{"compound": "N-for-C substitution at a C dangling bond with three Si back-bonds near the Al2O3/4H-SiC(0001) interface", "system": "1.0 Å into the 4H-SiC from interface 2, the C face, (000-1), of 4H-SiC against Al2O3", "method": "HISS", "remark": "one site in one model; shallow levels aren't counted", "stable charge across the gap of 4H-SiC [e]": 0.00}
{"compound": "Si vacancy with added 4 H near the interface of SiO2 on the polar faces of 4H-SiC", "system": "0.7 Å into the 4H-SiC from interface 1, the Si face, (0001), of 4H-SiC against SiO2", "method": "HISS", "remark": "one site in one model; shallow levels aren't counted", "stable charge across the gap of 4H-SiC [e]": 0.00}